First-principles data

At the PET-OMAD-S (machine-learned potential) level, BiPt<sub>2</sub> (space group P4/nmm) shows a V/N of 19.2 Å^3/atom.
At the PBEsol level, YAgGe (space group P-62m) shows a V/N of 19.9 Å^3/atom.
At the AM05 level, CoNiGeSi (space group Pmm2) shows a V/N of 11.7 Å^3/atom.
At the RPBE level, NaLiS2 (space group P63/mmc) (-1.5% biaxial strain in the (0001) plane) shows a V/N of 20.5 Å^3/atom.
According to PBEsol, Ge<sub>3</sub>Ni<sub>2</sub>Pt<sub>2</sub>Si (space group Pm) (ε<sub>biax</sub> = +2% in the (001) plane) has a V/N of 14.6 Å^3/atom.
At the GFN1-xTB (tight binding) level, AsB<sub>2</sub>P (space group R3m) shows a V/N of 12.5 Å^3/atom.
At the PBEsol level, MoTi (space group P4/mmm) shows a V/N of 15.7 Å^3/atom.
According to GFN1-xTB (tight binding), cubic dititanium carbide (ε<sub>biax</sub> = -1.6% in the (110) plane) has a V/N of 12.5 Å^3/atom.